When thermal-mode ALD Mo on Mo(321) (precursor: MoCl4, co-reactant: Si2H6) (doses: 10 Pa for 2 s then 100 Pa for 10 s, with 5 s purges) is calculated with a mean-field microkinetic model on RPBE//rev-vdW-DF2 (worse than guessing on published processes) (remark: this model missed its lab check; every site acts as a step edge in the model; some by-products' volatility is assumed; self-limited growth), the net growth per cycle (GPC) of Mo at 300 °C is 6.3 atoms/nm² and the net growth per cycle (GPC) of Mo at 400 °C is 5.0 atoms/nm².